Simulation summary

LaY3Sb2Se2 (Pm), -1.5% biaxial strain in the (100) plane, other dimensions held by DFT-PBEsol (remark: without LO-TO splitting) => highest phonon wavenumber at q = 0 (without LO–TO splitting) 204 1/cm
Mn-In-Al compound Mn2InAl (P4/mmm) by DFT-PBEsol => density of states N(E) averaged over approximately EF ± 0.2 eV 0.419 states/eV per atom, average vF 4.266 10⁵ m/s, spin polarisation of the electronic states near the Fermi level -21.69 %, G_VRH 76.19 GPa, VRH-averaged elastic modulus E 191.7 GPa, elastic modulus C11 269.9 GPa
Ta-Pd-Cu compound TaPdCu4 (F-43m) by DFT (r2SCAN) => calculated density 11.72 g cm⁻³, mean nearest-neighbour distance 2.520 Å, cell parameter a 6.746 Å, mean Pd-site bond distance (CN = 16) 2.827 Å
In-Zn compound In7Zn2 (P-31m), cell parameters taken from In7Pb2 by HSE12s (remark: doubtful) => density of states N(E) averaged over approximately EF ± 0.2 eV 0.517 states/eV per atom